DFT results

Within DFT (PBEsol), Li2BaSe2 (space group P-3m1) is found to have a frequency of the lowest Γ-point optical mode (negative values denote imaginary frequencies) of 95.39 cm^-1, a ⟨ε_∞⟩ of 5.096, a direction-averaged lattice contribution to the thermal conductivity at 300 K of 4.685 W/mK, a basal-plane (⊥ c) lattice thermal conductivity at T = 300 K of 4.551 W/mK, an isotopically pure lattice thermal conductivity κ_pure at 300 K, averaged over x, y and z of 4.821 W/mK and an isotropically averaged refractive index n(λ → ∞) of 2.257.

Cd2Mn3SSe4 (space group No. 160) was studied in DFT (r2SCAN) (remark: not the ground state), where its maximum local spin moment equals 4.535 Bohr magnetons.

Within hybrid DFT (HSE06), AuSi (space group No. 62) is found to have an E_f of 0.18 eV/atom.

Ba4SnSiO8 (space group Pm) was studied in DFT (PBEsol), where its V/N equals 18.2 Å3/atom.

Within MACE-MPA-0+D3(BJ) (machine-learned potential), AgInSnTeSe3 (space group No. 1) is found to have an incompressibility of 32 GPa.

Within WC, wurtzite InP (space group No. 186) (+1.5% uniaxial strain along [1-100]) is found to have a strain energy per atom of 1.520 meV per atom and a σ (uniaxial, tension positive) of 1.329 GPa.

La2PdAgGe2 (space group No. 187) was studied in DFT (r2SCAN), where its unit-cell parameter a equals 4.420 Å, its lattice constant c equals 8.434 Å, its D_calc equals 7.416 g/cc and its mean nearest-neighbour (NN) spacing equals 2.787 Å.

Within DFT (r2SCAN), YCr2GeSi (space group I4mm) (remark: not the ground state; doubtful) is found to have a V/N of 17.8 Å3/atom.